DFT results

- (10-10)-oriented hcp Ba surface, 11.3 Å film: DFT-LDA surface energy 0.43 J/m²
- ZrMoSeTe3 [P3m1], Zr_Mo^0, 24-atom cell: rVV10 density of states within about 0.4 eV of the Fermi level 0.647 states/eV per atom
- Sn3Sb2Se6 [P-31m]: r²SCAN volume 29.0 Å³ per atom
- Y3Sc2AlN6 [C2/m], Sc_Y^0 (site 2 of 2), 36-atom cell, from the pure elements: r²SCAN formation energy -0.54 eV
- MgSc2MnO6 [R-3], Na_Mg, 1 in 4: r²SCAN+rVV10 calculated widest gap near the Fermi level 2.559 eV, calculated gap between filled and empty levels 0.000 eV
- Mn2Fe2Co [Fmmm]: WC calculated band gap 0.00 eV
- (001)-oriented Y2ZnSn surface [P2_1/m], 7.9 Å film: SOGGA (remark: doubtful: it includes the strain energy of another functional's geometry) surface energy 1.37 J/m²
- Pb2Sn2SSe3 [P4mm], (110) surface, 14.9 Å film: sX-LDA ionization energy 4.28 eV
- (001)-oriented MnTiF6 surface [Fm-3m], 4.0 Å film: r²SCAN+rVV10 surface energy 0.44 J/m²
- (11-20)-oriented HfAuZn4 surface [P6/mmm], 8.6 Å film: GGA-PBEsol work function 4.37 eV
- (100)-oriented Ti2VSi2 surface [P4/mbm], 9.6 Å film: r²SCAN (remark: doubtful) surface energy 2.58 J/m²
- (100)-oriented Mg2HgZn2Se5 surface [I-4m2], 6.2 Å film: GGA-PBEsol surface energy 0.42 J/m²
- (110)-oriented SrV3O8 surface [C2/m], 14.0 Å film: HSE largest spin moment on one atom 0.832 μB
- AgCuIn4 [Fmmm]: OFR2 density of states within about 0.4 eV of the Fermi level 0.358 states/eV per atom
- Al3NiPt [P3m1]: HSE density of states within about 0.4 eV of the Fermi level 0.186 states/eV per atom, energy of mixing from Al3Ni2 and Al3Pt2 in the P-3m1 structure 10.88 meV/atom
- Ti2Cr2GaS8 [Imm2], V_Ti^0, 26-atom cell: r²SCAN net spin moment of the cell 9.983 μB, largest spin moment on one atom 2.802 μB
- Rb3NbS2Te2 [Fmm2]: GGA-PBEsol mean electronic relative permittivity 4.470, long-wavelength refractive index (mean over directions) 2.114
- W2MoVSe8 [Pmm2], Sb_W (site 2 of 2), 1 in 4: vdW-DF2 density of states within about 0.4 eV of the Fermi level 0.558 states/eV per atom
- (110)-oriented HfSnS3Se surface [Imm2], 15.6 Å film: r²SCAN+SOC ionization energy 6.27 eV
- Cd2ZnTe3 [P1], Cu substituting for Zn (site 2 of 2), 1 in 4: GGA-PBEsol substitution energy 1.11 eV
- Ba2CaRuO6 [I4/m], V_O^0 (site 1 of 2), 30-atom cell, from the pure elements: MACE-MPA-0 (machine-learned potential) (remark: not the ground state) formation energy 2.30 eV
- Hg2SiTe4 [I-42m]: TM calculated smallest direct gap 0.900 eV
- Zn2SnSiAs4 [I-4]: BEEF-vdW calculated widest gap near the Fermi level 0.247 eV, calculated gap between filled and empty levels 0.247 eV
- Cu10Sn3 [P63/m]: r²SCAN formation energy 0.03 eV per atom